First-principles data

r²SCAN predicts that W2Mo3 (C2/m, #12) (+1.5% uniaxial strain parallel to [100]) has a density of states within about 0.2 eV of the Fermi level of 0.506 states/eV per atom, an energy relative to the unstrained cell of 4.066 meV/atom and a uniaxial stress, positive in tension of 5.695 GPa.
GGA-PBEsol gives trigonal Li2ZrF6 (+1% biaxial strain in (0001), no Poisson relaxation) (remark: doubtful) a shortest distance from F to its first shell of neighbours of 2.021 Å and a longest distance from F to its first shell of neighbours of 2.037 Å.
PBE0@PBE gives corundum-type In2O3 a calculated smallest direct gap of 3.366 eV. In experiments on In2O3 (bixbyite, Ia-3), the band gap is 2.9 eV.
GGA-PBE predicts that Co3Pd2BiAs (Fd-3m, #227) has a lattice constant a of 11.98 Å.